Calculated properties

AgPdPb8 (C222); LDA; N(E) within ~0.4 eV of E_F 0.475 states/eV per atom
TaPdTe5 (Cmcm, orthorhombic), sheet, 1L; HSE06+D3(BJ) (remark: doubtful: it includes the strain energy of another functional's geometry); E_form -0.2 eV/atom
Zn2GeTe4 (I-42m, tetragonal); PBEsol; Debye temperature derived from elastic moduli 191.7 K
Zr3Nb2MoN6 (P-6m2, hexagonal), tungsten replacing niobium, 1-in-8 replacement; BEEF-vdW (remark: doubtful: it includes the strain energy of another functional's geometry); energy of substitution 2.1 eV
beta1-K2ThF6, neutral fluorine vacancy (10-fold site), 27-site supercell, all Δμ = 0 relative to the elemental phases; r2SCAN; defect formation enthalpy ΔH_f 6.7 eV
Ca2Pd3Zn (R-3m), neutral Zn vacancy, 24-atom cell; PBEsol; N(E) within ~0.4 eV of E_F 0.376 states/eV per atom
YScN2 (C2/m, monoclinic), neutral nitrogen vacancy (next to 1 Sc and 5 Y), 32-site supercell, all Δμ = 0 relative to the elemental phases; r2SCAN; defect formation enthalpy ΔH_f 3.9 eV
IrPTe (P213); PET-OMAD-S (machine-learned potential); mean atomic volume 18 Å³ per atom
orthorhombic SrCuO2, sodium replacing strontium, 1-in-8 replacement; PBEsol; energy of substitution 3.0 eV
BaTi2Nb2O6 (Cmmm), N substituting for O (6-fold site), 1 in 18; PBEsol; energy of substitution 3.3 eV
Ti2Ta5 (I4/mmm, tetragonal), (100) face, d_slab = 4.9 Å; PBEsol; specific surface energy 2.4 J/m2
TiPtSi2 (Pmn21), Ge substituting for Si (next to 4 Pt, 3 Si and 3 Ti), 1 in 16; r2SCAN; N(E) within ~0.4 eV of E_F 0.438 states/eV per atom
Pt3NiAl4 (P4/mmm), neutral Ni vacancy, 32-atom cell, from the pure elements; MACE-MPA-0 (machine-learned potential) (remark: doubtful: it relaxed to a cell whose proportions differ from the given one's by over 8%); defect formation enthalpy ΔH_f 1.0 eV
BaSrLaTaO6 (Cm, monoclinic); PBEsol (remark: doubtful: the cell and its end members may not have kept one structure); energy of mixing ΔE_mix (reference states: Ba2LaTaO6 and Sr2LaTaO6, both in space group C2/m) 3.879 meV atom⁻¹
ordered Mg0.5Cd0.5Te (Pmc21, orthorhombic), (110) face, d_slab = 11.9 Å; PBEsol; specific surface energy 0.3 J/m2
Ag2HfCl6 (P-31m, trigonal), sheet, 2 ML; LDA; valence band maximum below the vacuum level 7.1 eV